formula; symmetry; theory; remark; result
pyrochlore Ce2Nd2O7; -; G0W0 with the Bethe-Salpeter equation (from r²SCAN); 4f levels left out; "energy of the lowest-lying direct excitonic state at the G₀W₀+BSE level 3.54 eV; theoretical Eb of the optical-gap exciton 0.47 eV"
RbBa2As5; Cmc21; hybrid DFT (HSE06); -; "theoretical Eg (direct) 1.14 eV; theoretical band gap including spin-orbit coupling 0.86 eV"